[r2SCAN shifted to the HSE06 gap] Cd2 Na14 O9 (P-3): refractive index at long wavelengths = 1.72, electronic permittivity = 2.95, refractive index at 589 nm = 1.80, birefringence at long wavelengths = 0.001, birefringence at 589 nm = 0.001, Abbe number = 8.8
[r2SCAN meta-GGA] Ag2 Ca5 Cd1 (I4/mcm): electrons per atom (filled shells, Ag 4d) = 9.9, band centre from the Fermi level (filled shells, Ag 4d) = -5.16 eV, electrons per atom (filled shells, Cd 4d) = 10, band centre from the Fermi level (filled shells, Cd 4d) = -8.84 eV